Cu2InGaSe4 [Pmn2_1, orthorhombic] was studied in r2SCAN meta-GGA, where its mass per unit volume equals 5.63 g/cm3, its formation energy with respect to competing phases equals 10 meV per atom and its atomisation energy per atom equals 3.45 eV/atom.
Ag3Po2 [P-42_1m, tetragonal] was studied in r2SCAN meta-GGA, where its mass per unit volume equals 8.98 g/cm3, its formation energy with respect to competing phases equals 45 meV per atom, its atomisation energy per atom equals 2.56 eV/atom and its DOS(EF) equals 0.57 per eV per atom.
Within r2SCAN meta-GGA, talc-1A (Mg3Si4O10(OH)2) is found to have a mass per unit volume of 2.76 g/cm3, a formation energy with respect to competing phases of -18 meV per atom and an atomisation energy per atom of 5.76 eV/atom. As measured, it has a density of 2.8 g/cm³ (talc, given as specific gravity).
Within r2SCAN+U, MgV2Si4O10(OH)F [P1] is found to have a mass per unit volume of 3.10 g/cm3 and a formation energy with respect to competing phases of 8 meV per atom.
scheelite-type LuVO4 [I41/a] was studied in r2SCAN meta-GGA, where its mass per unit volume equals 7.06 g/cm3, its formation energy with respect to competing phases equals 20 meV per atom and its atomisation energy per atom equals 6.59 eV/atom. As measured, LuVO4 (zircon-type, I41/amd) has a density of 6.266 g/cm³ (single crystal, 296 K, X-ray density, single-crystal X-ray diffraction).
FeAs3 [Im-3, cubic] was studied in r2SCAN meta-GGA, where its mass per unit volume equals 6.49 g/cm3, its formation energy with respect to competing phases equals 17 meV per atom, its atomisation energy per atom equals 3.40 eV/atom and its DOS(EF) equals 0.11 per eV per atom.
Ba2Nb5O9 [P4/mmm, tetragonal] was studied in r2SCAN meta-GGA, where its mass per unit volume equals 6.85 g/cm3, its formation energy with respect to competing phases equals -11 meV per atom, its atomisation energy per atom equals 6.66 eV/atom and its DOS(EF) equals 0.14 per eV per atom.
Within r2SCAN meta-GGA, Co2GaGeSb [P3m1, trigonal] is found to have a mass per unit volume of 8.50 g/cm3, an atomisation energy per atom of 3.67 eV/atom and a DOS(EF) of 0.531 per eV per atom.
Within r2SCAN meta-GGA, BiAl3Te6 [P-31c] is found to have a mass per unit volume of 3.85 g/cm3, a formation energy with respect to competing phases of 4 meV per atom and an atomisation energy per atom of 3.15 eV/atom.
Within r2SCAN meta-GGA, RbAlW2O8 (rubidium aluminium tungstate) [P-3m1, trigonal] is found to have a mass per unit volume of 5.02 g/cm3 and an atomisation energy per atom of 6.14 eV/atom.
La3CNCl2 [R3m] was studied in r2SCAN+rVV10, where its mass per unit volume equals 5.14 g/cm3, its formation energy with respect to competing phases equals 182 meV per atom and its atomisation energy per atom equals 5.60 eV/atom.
hcp Fe [P63/mmc] was studied in r2SCAN meta-GGA, where its mass per unit volume equals 7.62 g/cm3, its formation energy with respect to competing phases equals 168 meV per atom, its atomisation energy per atom equals 4.50 eV/atom and its DOS(EF) equals 1.04 per eV per atom. Measurements on it find a density of 8.28 g/cm³ (ϵ (hcp), 300 K, high-pressure phase, extrapolated to zero pressure). Measurements on Fe (Im-3m) find a cohesive energy of 4.31 eV per atom (sublimation energy).
Within r2SCAN meta-GGA, Ge2MoN4 [R3m, rhombohedral] is found to have a mass per unit volume of 6.08 g/cm3, a formation energy with respect to competing phases of -49 meV per atom and an atomisation energy per atom of 4.99 eV/atom.
Within r2SCAN meta-GGA, Ba2EuZn2 [I4/mmm, tetragonal] is found to have a mass per unit volume of 5.16 g/cm3, a formation energy with respect to competing phases of 24 meV per atom, an atomisation energy per atom of 2.02 eV/atom and a DOS(EF) of 0.92 per eV per atom.
Ti11Ta9Ge6C16Sb2 [R-3m, rhombohedral] was studied in DFT (PBEsol), where its mass per unit volume equals 9.07 g/cm3, its formation energy with respect to competing phases equals 47 meV per atom and its DOS(EF) equals 0.30 per eV per atom.
MgFeIr3Be [P3m1, trigonal] was studied in r2SCAN meta-GGA, where its mass per unit volume equals 14.23 g/cm3, its formation energy with respect to competing phases equals 78 meV per atom, its atomisation energy per atom equals 5.58 eV/atom and its DOS(EF) equals 0.34 per eV per atom.
Within r2SCAN meta-GGA, SrLaAlGeO6 [F-43m] is found to have a mass per unit volume of 6.40 g/cm3, a formation energy with respect to competing phases of 27 meV per atom and an atomisation energy per atom of 6.05 eV/atom.
Be3NbN3 [P-6m2, hexagonal] was studied in r2SCAN meta-GGA, where its mass per unit volume equals 4.84 g/cm3, its formation energy with respect to competing phases equals 19 meV per atom and its atomisation energy per atom equals 5.82 eV/atom.
K2CdSiO4 [I-4] was studied in r2SCAN meta-GGA, where its mass per unit volume equals 3.73 g/cm3 and its atomisation energy per atom equals 4.55 eV/atom.
Sc2WRe3 [P63/mmc] was studied in r2SCAN meta-GGA, where its mass per unit volume equals 13.20 g/cm3, its formation energy with respect to competing phases equals -11 meV per atom, its atomisation energy per atom equals 6.74 eV/atom and its DOS(EF) equals 0.51 per eV per atom.
YPa3N6 [Ia-3, cubic] was studied in r2SCAN meta-GGA, where its mass per unit volume equals 9.06 g/cm3, its formation energy with respect to competing phases equals -10 meV per atom and its atomisation energy per atom equals 7.11 eV/atom.
Ni2Ir5Pt2 [P-3m1] was studied in r2SCAN meta-GGA, where its mass per unit volume equals 19.56 g/cm3, its formation energy with respect to competing phases equals 34 meV per atom, its atomisation energy per atom equals 6.28 eV/atom and its DOS(EF) equals 0.82 per eV per atom.
Within r2SCAN+rVV10, NaWS3 [P-1, triclinic] is found to have a mass per unit volume of 4.47 g/cm3, a formation energy with respect to competing phases of 103 meV per atom and an atomisation energy per atom of 4.60 eV/atom.
Within r2SCAN meta-GGA, Ta2V3O12 [Pbcn, orthorhombic] is found to have a mass per unit volume of 4.26 g/cm3, a formation energy with respect to competing phases of 34 meV per atom, an atomisation energy per atom of 6.53 eV/atom and a DOS(EF) of 0.24 per eV per atom.